First-principles data

With ωB97M-V//ωB97X-D3(BJ), we obtain for gaseous CrO2H(NMe2) (name: (dimethylamido)hydridodioxochromium) (remark: not checked against measurements; the double hybrid and the other functionals disagree; spin-contaminated) a first VDE of the corresponding monoanion of 3.09 eV.
Calculations on gaseous CoCp(CO)(SMe2) (name: carbonyl(cyclopentadienyl)(dimethyl sulfide)cobalt) with PBE0-D3(BJ)//ωB97X-D3(BJ) (remark: not checked against measurements) yield a vertical detachment energy of the anion (weakly bound fragments) of 1.46 eV.
Calculations on gaseous CoCp(CO)(OH2) (name: aqua(carbonyl)(cyclopentadienyl)cobalt) with ωB97M-V//ωB97X-D3(BJ) (remark: not checked against measurements; spin-contaminated) yield a vertical detachment energy of the anion (weakly bound fragments) of 1.82 eV.
Calculations on gaseous Cu(nacnac)(CNMe) (name: (N,N'-dimethyl-2,4-pentanediiminato)(methyl isocyanide)copper) with B2GP-PLYP-D3(BJ)//ωB97X-D3(BJ) (remark: not checked against measurements; the ion is at best metastable) yield a first VDE of the corresponding monoanion of 0.35 eV.